[GGA-PBEsol] ilmenite-type SnCaO3, Sr dopant on a Ca site (SrCa), 1 in 6: energy of substitution = 0.39 eV
[TM] (11-20) Ba4N2HBr surface (R-3m), 6.0 Å film: electron affinity = 1.61 eV
[GGA-PBEsol] Pb2InI5 (Fmmm), neutral I-site vacancy (VI) (14-fold site), 32-atom cell, from the pure elements: E_f = 2.25 eV
[r²SCAN+D3(BJ)] chalcopyrite CuAlSe2 (I-42d), Ti substituting for Cu, 1 in 10 (remark: doubtful: it includes the strain energy of another functional's geometry): energy of substitution = 0.89 eV
[GGA-PBEsol] AlCoLa (P21/c): average volume per atom = 20.2 A^3/atom
[HISS] (100) Al3Sc2Ge2 surface (C2/m), 14.4 Å film: calculated Eg = 0.00 eV
[optB88-vdW] (110) AlAu3Mn2 surface (P4mm), 7.1 Å film: net spin moment = 1.39 Bohr magnetons per atom
[r²SCAN] La2Ru2CGe2 (C2/m), S substituting for C, 1 in 4: density of states within about 0.4 eV of the Fermi energy = 0.507 states/eV per atom
[GGA-PBEsol] GaInLa3 (Fmmm): density of states within about 0.4 eV of the Fermi energy = 0.907 states/eV per atom
[GGA-PBEsol] Ga2Ag7Mg3 (I4/mmm), neutral Ga-site vacancy (VGa), 24-atom cell, from the pure elements: E_f = 1.18 eV
[SCAN] Mg2SeTe (R-3m), (11-20) surface, 6.0 Å film: ionization potential (IP) = 4.66 eV
[DD-RSH-CAM] Cs2PbCl2At2 (I4/mmm), neutral Cl vacancy, 35-atom cell (remark: doubtful): calculated max. energy gap near EF = 1.756 eV
[HSE] GaHg2CuSe4 (I-4), Zn dopant on a Ga site (ZnGa), 1 in 5 (remark: doubtful: it includes the strain energy of another functional's geometry): energy of substitution = 0.78 eV
[GGA-PBEsol] AlV3Zr2 (R-3m), Sn dopant on an Al site (Sn_Al), 1 in 4: energy of substitution = -0.25 eV
[HSE12] VScB4 (P6/mmm): density of states within about 0.2 eV of the Fermi energy = 0.167 states/eV per atom
[r²SCAN] (100) ZnPt2ScLa surface (I-4m2), 8.1 Å film: average nearest-neighbor distance ⟨dNN⟩ = 2.690 angstrom, vertical distance between the film's topmost and bottommost nuclei = 6.393 angstrom, shortest interatomic contact = 2.561 angstrom